[DD-PBE0 on HSE06 geometries] α-Al2O3, Zn_Al-Vac_Al associate, charge -2, spin 1, about C1 symmetry, nucleus: O with 3 Al at 1.87 to 1.93 Å, with the most spin: Fermi contact hyperfine coupling a_iso of ¹⁷O = -28.9 MHz, electron–nuclear dipolar coupling constant T for ¹⁷O (A∥ = A_iso + 2T) = -63.9 MHz, ¹⁷O NQCC = -13.8 MHz, spin density integrated over the atom's Voronoi cell = 0.824 electrons
[ωB97X-D3(BJ)] barrier-top structure of the gas-phase ligand exchange IrCl3 + SiH3N(CH3)2 → Ir(N(CH3)2)Cl2 + SiH3Cl, singlet path: abs(ν_imag) = 128 cm-1, Hirshfeld group charge Q of the atoms originating from the first reactant = -0.16 e
[LDA] MoS2 multilayer of 6 layers stacked AbA CaC AbA BcB CaC AbA, sites lettered from the bottom, anions in capitals (remark: not checked against measurements): perpendicular separation of neighbouring atomic planes across the gap between layers 1 and 2 from the bottom = 2.892 Å, perpendicular separation of neighbouring atomic planes across the gap between layers 2 and 3 from the bottom = 2.896 Å, perpendicular separation of neighbouring atomic planes across the gap between layers 3 and 4 from the bottom = 2.895 Å, perpendicular separation of neighbouring atomic planes across the gap between layers 4 and 5 from the bottom = 2.894 Å, perpendicular separation of neighbouring atomic planes across the gap between layers 5 and 6 from the bottom = 2.890 Å
[r2SCAN] Al8SbAs7 (No. 216), Na_i, an ordered alloy: Bader charge on Na for defect charge state q = +1 = 0.79 e
[r2SCAN] amorphous In-Ga mixed oxide with a molar In-to-Ga ratio of 2:1, O atom (bonded to 3 In and 1 Ga; 3.17 Å from the defect) at interstitial H (charge +1; as a hydroxyl; nearest metals In at 2.6 Å, Ga at 2.6 Å, In at 2.7 Å, In at 2.8 Å and In at 3.5 Å) (remark: not checked against measurements; a learned potential made the glass; without the cell's charged background, about 0.2 eV higher per unit of positive charge; with the core hole its sign may differ): O 1s BE shift (initial state only) vs. mean O BE of the defect-free film = 0.01 eV, defect-induced initial-state shift in the O 1s binding energy of the same atom = 0.01 eV
[optB86b-vdW on r2SCAN geometries] Ti2N (P42/mnm), Rh on Ti's site (remark: not checked against measurements): heat of solution of rhodium (references: bulk Rh and bulk Ti) = 2.04 eV
[r2SCAN on HSE06 geometries] ferroelectric orthorhombic HfO2, C_O-Vac_O associate, charge +3, spin 1/2, on the O site with 3 Hf at a mean 2.10 Å and the O site with 4 Hf at a mean 2.18 Å, about C1 symmetry, nucleus: Hf with 6 O at 2.03 to 2.22 Å and 1 C at 2.32 Å, 2.32 Å from the atom with the most spin (remark: the electron may be partly the host's own; the isotropic part lacks core polarization): ¹⁷⁷Hf Fermi contact hyperfine interaction = -13.6 MHz, ¹⁷⁷Hf anisotropic hyperfine parameter b (A∥ = a + 2b) = 2.17 MHz
[RPBE on rescaled r2SCAN geometries] NbSi2 (P6222), free-standing 1.18 nm diameter [2-1-10] nanowire, 36 atoms per repeat, as Nb12Si24 (remark: partly reconstructed from the ideal cut; functionals differ widely on its moments; its moments gain little, and may vanish with more k-points): N(E_F) = 0.424 states/(eV atom)
[r2SCAN] Co (No. 194), in shear on (10-10) along [-12-10], other stresses relaxed (remark: not checked against measurements; the functionals may not fail in the same way; this functional wrongly puts hcp cobalt above fcc, which may make its peak early): critical engineering shear strain at the stress peak = 4.9 %
[HSE06 (partly with r2SCAN force constants) + T-matrix and Boltzmann transport] beta-SiC, Fe_C, charge +3, 3 unpaired electrons, Fe relaxed off the site, like an interstitial beside a vacancy, no free-carrier scattering, 1e20 defects/cm³ (remark: the same calculation in r2SCAN missed its lab check on dopants that give free carriers; the defect's scattering is probably a little low; leaves out scattering by the defect's spin or reorientation; may not be converged in the phonon mesh; from a small supercell, whose images affect the defect strongly): κ_lat(200 K) = 248 W m⁻¹ K⁻¹, κ_lat(400 K) = 144 W m⁻¹ K⁻¹, κ_lat(600 K) = 107 W m⁻¹ K⁻¹
[r2SCAN+rVV10] free-standing (101) slab of tetragonal (P42/nmc) Hf0.5Zr0.5O2 with 3 cation layers, indexed on a 3.6 × 3.6 × 5.2 Å cell, Hf and Zr in alternate planes, with 4 × (O replaced by 2 F) on each face per 45 Å² cell (remark: the same calculation in HSE06 missed its lab check; it may have no barrier to the lower form; only metastable; the k-mesh can miss a band edge): ionisation energy I from bulk E_v at the face with higher E_vac = 10.47 eV, ionization energy (IE) from the bulk VBM to the lower of the two faces' vacuum levels = 10.41 eV
[HSE06 on r2SCAN geometries] ZrO2 (P21/c), cleavage on the (010) plane, baddeleyite structure, axes a < b < c, β = 99°, cut between atomic planes 0.08 Å apart, with O outermost on both sides (remark: not checked against measurements; may depend on the slab's thickness; the slab may have begun to change phase, so it may depend on the thickness): ideal work of separation to form two surfaces relaxed with (1×1) periodicity = 2.83 J/m^2
[HSE06] Al7BN8 (No. 8), K_i, an ordered alloy (remark: a lower state may be missing; the guest may have taken a host atom's site; the carriers may be the host's own; this method missed its lab check on levels): zero-phonon line (ZPL) for hole capture at q = 0 = 3.65 eV, reorganisation energy λ for hole capture by a centre of charge 0 = 1.53 eV, peak photon energy emitted if hole capture by the 0 charge state is radiative = 2.12 eV, luminescence band width at 300 K for capture of a hole by the defect with charge 0 = 0.85 eV
[PW6B95-D3(BJ)//ωB97X-D3(BJ)] the product complex of the gas-phase ligand exchange PtH(MeCp)(CH3)2 + AlH3 → PtH2(MeCp)(CH3) + AlH2(CH3), singlet (remark: not checked against measurements; a run didn't converge): enthalpy relative to the separated reactants at 298 K = -122.8 kJ mol⁻¹
[PBE0-D3(BJ)//ωB97X-D3(BJ)] the gas-phase dissociation Fe(CO)4(NMe3) → Fe(CO)3(NMe3) + CO (remark: not checked against measurements; the double hybrid and the other functionals disagree): dissociation energy at 0 K = 1.08 eV
[r2SCAN with HSE06 band edges] MgAl2O4 spinel (Fd-3m), Sb on Al's site, with the pure elements as reservoirs (remark: an unsure finite-size correction; not checked against measurements): energy of defect formation with the Fermi level at the gap centre = 7.10 eV, q minimizing the formation energy E_f(q) at E_F = E_g/2 above the VBM = 2 e
[r2SCAN+rVV10] Si(110) with H termination away from the reaction site, reaction PH3(g) → PH2* + H* (dissociative adsorption) at two top atoms that face each other across a trough (bare Si and bare Si), 1.25 nm² cell: ZPE shift of the initial-state adsorption energy (before reaction) = 0.09 eV, ZPE(product) − ZPE(separated reactants) = 0.06 eV
[HSE06] sinoite (Si2N2O), Pd_i migration, path: the lowest for long-range travel along one line, charge +1 (remark: not checked against measurements): diffusion barrier = 0.29 eV
[r2SCAN] amorphous In-Zn mixed oxide with a molar In-to-Zn ratio of 1:1, O atom (bonded to 4 In; 3.27 Å from the defect) at interstitial H (charge -1; as H on metal; nearest metals Zn at 1.6 Å, Zn at 1.6 Å, In at 2.9 Å, In at 2.9 Å and In at 3.2 Å) (remark: such values missed their lab check; a learned potential made the glass; usually not the lowest form at this charge; includes a lasting rearrangement of the glass): ¹⁷O QCC (C_Q) = -1.92 MHz, electric-field-gradient (EFG) asymmetry η = 0.85
[r2SCAN+rVV10] free-standing 6-cation-layer (01-11) slab of hexagonal P-3m1 La2O3, indexed on a 3.9 × 3.9 × 6.1 Å cell, 2×1 cell, with 1 × (3 O replaced by 2 N) on each face per 55 Å² cell (remark: not checked against measurements): E_surf (mean of both faces, relative to the crystal and free NH3 and H2O at 0 K) = 3.1 J/m^2, energy relative to the bulk hexagonal (P-3m1) phase and free NH3 and H2O at 0 K = 871.7 meV per cation, energy to replace 3 O of the bare film with 2 N, using NH3 and producing H2O (negative if favored) = 7.276 eV, absolute electrostatic potential energy difference between the vacuum regions on either side of the slab = 0.00 eV, ionization energy shift with respect to the bare film (referenced to the bulk band edge, average of both faces) = -0.79 eV
[HSE06] wurtzite AlN (No. 186), Zr_Al-N_i associate, charge -1, spin 1/2, about C1 symmetry, nucleus: N with 4 Al at 1.82 to 1.96 Å, 4.5 Å from the atom with the most spin (remark: this charge is never the stable one): ¹⁴N isotropic hyperfine coupling constant = 15.5 MHz, axial part b of the ¹⁴N hyperfine interaction (A∥ = a_iso + 2b) = 3.07 MHz, e²Qq/h (¹⁴N) = -0.83 MHz, EFG asymmetry (V_xx − V_yy)/V_zz = 0.82, spin density integrated over the atom's Voronoi cell = 0.059 electrons, local s-channel spin population (PAW-sphere projection) = 0.006 electrons
[harmonic transition-state theory on RPBE//rev-vdW-DF2] the reaction Al(Me-amd)(C2H5)* → Al(Me-amd)* + C2H5* on Al-terminated Ni2Al3(10-11), Me-amd: N,N'-dimethylacetamidinate (remark: the barrier may be far too high, as the top wasn't joined to the reactant; no saddle, as the path falls straight to the products): base-10 logarithm of the forward reaction rate constant in s⁻¹ at 200 °C = 5.7, base-10 logarithm of the forward reaction rate constant in s⁻¹ at 300 °C = 7.4, base-10 logarithm of the forward reaction rate constant in s⁻¹ at 400 °C = 8.5, log10(k_rev/s⁻¹) at 300 °C, per site at unit coverages = 11.2
[r2SCAN] ZnTe (F-43m) with I on 6.25% of the Te sites (1.1×10²¹ cm⁻³), periodic array of neutral dopants, at the undoped r2SCAN+rVV10 lattice, no spin-orbit coupling (remark: not checked against measurements; the sampled k-points may miss some valleys): E_F − E_C (undoped host with the same number of electrons in jellium) = 0.689 eV
[optB88-vdW on rev-vdW-DF2 geometries] bare Ni(111) surface, ordered monolayer of the phosphonic acid C6H7O3P (R-PO(OH)2 → RPO3H* + ½ H2, R = phenyl), 3.85 molecules per nm², 2 per cell (remark: not checked against measurements; uncertain by about 0.2 μB): spin moment of the ferromagnetic slab after coating minus that before = 0.2 μB per molecule
[r2SCAN on HSE06 geometries] rutile TiO2 (No. 136), Ru_Ti, charge +2, spin 1, about C2 symmetry, nucleus: O with 1 Ru at 1.84 Å and 2 Ti at 2.12 to 2.13 Å, 1.84 Å from the atom with the most spin, mean of 2 alike (remark: in a test radical the isotropic part was over 25% off the all-electron value): Fermi contact hyperfine coupling a_iso of ¹⁷O = -3.68 MHz, electron–nuclear dipolar coupling constant T for ¹⁷O (A∥ = A_iso + 2T) = -9.84 MHz
[ωB97X-D3(BJ)] gas-phase conversion of WO2ClI to WO2I2 via protonolysis by HI with release of HCl: length of the newly formed W–I bond in the first product = 2.58 Å, Mayer bond order between the newly bonded W and I atoms in the first product = 1.13, Hirshfeld partial charge on the W atom of the first product = 0.63 e, r_H–Cl (new bond in product 2) = 1.28 Å, Mayer bond order of the second product's new hydrogen–chlorine bond = 0.99
[PBEsol] Rh(111)/Si-terminated 3C-SiC(111) coincidence interface containing Sn, one solute atom per 0.75 nm², matched at 4:3 surface cells, rotated by 30°, SiC strained by 0.7% and 0.7% (remark: the same calculation in r2SCAN missed its lab check; an idealized interface, with no sites tried inside the SiC; the conductor would break within itself first): Rice-Wang embrittlement energy per solute atom, signed negative for embrittlers and positive for cohesion enhancers, solute ending up on the Rh fracture surface = -1.39 eV
[HSE06] V_O + S near the interface of a-HfO2 on a-In2O3, 5.4 Å into the amorphous HfO2 from interface 1 (remark: one site in one model; one charge is only metastable; this method missed its lab check): Fermi level above the amorphous In2O3 VBM at which charge states +2 and +1 have equal formation energy = 2.27 eV
[r2SCAN+rVV10] (SH + H)/Ge(100)-(2×1) with one pair on every dimer and all pairs oriented alike along the row, band of the S-H stretch of weakly hydrogen-bonded SH bonded to Ge (the lower in wavenumber of 2 such; one mode per cell) at the reacting site after the step S-H* + Hf(NMe2)4 → S-Hf(NMe2)3* + HNMe2, 1.3 nm² cell (remark: not checked against measurements; the product may have lower forms): infrared intensity I_⊥ (per cell, field perpendicular to the surface plane) = 3.3 km/mol
[r2SCAN with semicore states] In2O3 (amorphous), O atom (bonded to 4 In at 2.09 to 2.27 Å), defect-free, quenched sample 5 (remark: such values missed their lab check; a learned potential made the glass): ¹⁷O QCC (C_Q) = 2.98 MHz
[r2SCAN molecular dynamics] AlF3, recoiling F atom, α-AlF3 structure, bonded to 2 Al, 176-atom cell at 0 K, kicked about 3° off the line of one of its bonds, towards that neighbour, 3° from pointing at a bonded neighbour, 124° from the c axis, on a line that passes 0.1 Å from the Al atom 1.8 Å ahead, one trajectory after a recoil of 56.3 eV (remark: the pseudopotentials are a few % off in the closest collision): E_kin of the PKA at 30.42 fs = 2.07 eV, E_kin of the PKA at 45.33 fs = 0.93 eV, E_kin of the PKA at 68.13 fs = 0.24 eV, E_kin of the PKA at 102.16 fs = 1.23 eV, E_kin of the PKA at 151.21 fs = 0.09 eV, E_kin of the PKA at 227.48 fs = 0.15 eV
[PBEsol on r2SCAN geometries] initially clean Al(100) with 6.3 Cl atoms added per nm², recoil ejection of AlCl2 from the surface, kick along the outward normal to the group AlCl2 as a whole, which has 2 Al-Cl bonds to the surface and whose Al lies 1.81 Å below the highest atom, 1.27 nm² cell at 0 K (remark: the same calculation in r2SCAN missed its lab check on differences between elements' cohesive energies): E_removal (neutral AlCl2 to infinite separation, unrelaxed) = 3.16 eV